With RPBE, we obtain for diffusion of Al along the coincidence interface between Cu(111) and N-terminated TiN(111) (coincidence-site match of 4:3 surface cells, θ = 30°, TiN strain -2.4%, -2.4%) (remark: the same calculation in r2SCAN missed its lab check; an idealized interface) a substitutional Al energy relative to the most stable Al site there of 0.00 eV and a relative energy of the substitutional Al–vacancy pair on Cu sites, referenced to the most stable Al state there of 0.05 eV. With r2SCAN, we obtain for Al diffusion along the Σ5(310)[001] STGB in fcc Cu (remark: this method missed its lab check) a substitutional Al energy relative to the most stable Al site there of 0.00 eV, a relative energy of the substitutional Al–vacancy pair on Cu sites, referenced to the most stable Al state there of 0.69 eV and an energy penalty for Al as an interstitial or interstitialcy relative to its most stable state there of 0.33 eV. Calculations on Al diffusion along the coincidence interface of Cu(111) with β-Si3N4(0001) (coincidence-site match of 9:1 surface cells, θ = 0°, Si₃N₄ strain -0.3%, -0.3%) with r2SCAN (remark: this method missed its lab check; an idealized interface) yield a substitutional Al energy relative to the most stable Al site there of 0.00 eV, a relative energy of the substitutional Al–vacancy pair on Cu sites, referenced to the most stable Al state there of 0.56 eV and an energy penalty for Al as an interstitial or interstitialcy relative to its most stable state there of 0.49 eV.